Computed values

At the DFT (r2SCAN) level, a Sr-for-Ta substitution in L12 TaRh$_{3}$ in #221 (1 out of 8) shows a lattice constant a of 3.891 Å, a mean distance from the doped site to its 12 nearest neighbours of 2.862 Å and a change in volume per atom of 2.103 %.
At the optB86b-vdW level, a neutral Ag vacancy in RhAg2In in P4/mmm (32-atom cell) shows a density of states within about 0.4 eV of the Fermi level of 0.305 states/eV per atom.
At the hybrid DFT (HSE06) level, a neutral Co monovacancy (next to 4 B, 4 Co, 4 Fe and 3 Ni) in Fe$_{4}$Co$_{3}$NiB$_{4}$ in #38 (supercell size: 36 atoms, reference: pure elements) (remark: doubtful: it includes the strain energy of another functional's geometry) shows a defect formation energy of 1.72 eV.
According to DFT (r2SCAN), a neutral Sr monovacancy (5-fold site) in Sr$_{3}$OsO$_{6}$ in #2 (simulation box of 30 atoms) (remark: doubtful: the cell, or its vacuum, may be too small for this result) has a density of states within about 0.4 eV of the Fermi level of 0.338 states/eV per atom.
According to DFT (r2SCAN), a vanadium-for-Ti substitution (5-fold site) in Ti$_{5}$P$_{3}$ in #193 (1 out of 20) has a lattice constant a of 7.258 Å, a lattice constant c of 5.041 Å, a mean distance from the doped site to its 5 nearest neighbours of 2.508 Å and a change in volume per atom of -0.705 %.
At the DFT-PBEsol level, Cs2GeBr3Cl2I in Cm shows a longitudinal speed of sound in a polycrystal of 2.133 km/s, a transverse speed of sound in a polycrystal of 1.204 km/s and an elastic Debye temperature of 123.1 K.
According to r²SCAN+rVV10, Ni substituting for Pd in VPd3 in Pm-3m (1 in 24) (remark: doubtful: the cells may be in different spin or electronic states, so their differences needn't come from the stated change) has a density of states within about 0.4 eV of the Fermi level of 0.928 states/eV per atom, a spin polarisation near the Fermi level of 65.80 % and a largest spin moment on one atom of 1.839 μB.
At the DFT (r2SCAN) level, Cd$_{2}$Al$_{8}$As$_{7}$PS$_{2}$ in #6 shows a volume of 23.0 Å³ per atom.
According to hybrid DFT (HSE06), Cl substituting for N in pyrite-type GeN2 in Pa-3 (6.25% Cl) has a calculated widest gap near the Fermi level of 2.523 eV and a calculated gap between filled and empty levels of 2.523 eV.
According to hybrid DFT (HSE06), a neutral Ti antisite on the Al site in Ti$_{2}$Pt$_{2}$Cu$_{2}$InAl in #115 (supercell size: 32 atoms, reference: pure elements) (remark: doubtful: it includes the strain energy of another functional's geometry) has a defect formation energy of 1.14 eV.
At the PET-OMat-S (machine-learned potential) level, Ti$_{6}$Fe$_{2}$Co$_{3}$Ir in #107 shows a volume of 13.5 Å³ per atom.
At the DFT-PBEsol level, the (010) surface of Mn3Fe2Co in Cmm2 (7.9 Å film) (remark: doubtful) shows a surface energy of 2.75 J/m².
At the optB86b-vdW level, a (0001)-oriented film of Fe$_{2}$Al (~10 Å thick ({111} of the parent cubic lattice)) shows a density of states within about 0.2 eV of the Fermi level of 0.581 states/eV per atom, a spin polarisation near the Fermi level of -18.79 % and a largest spin moment on one atom of 2.352 μB.
According to rMS-RPBEl, a Te-for-Bi substitution in Y$_{4}$Sb$_{3}$Bi in #221 (1 out of 4) (remark: doubtful: it includes the strain energy of another functional's geometry) has a substitution energy of -1.24 eV.
According to r²SCAN+D3(BJ)-ATM+SOC, IrAu$_{8}$ in #139 has an energy of formation of 0.15 eV per atom.
According to r²SCAN+SOC, an atomically thin sheet of HfSeHBr in #160 (1-layer) has a calculated band gap of 2.32 eV.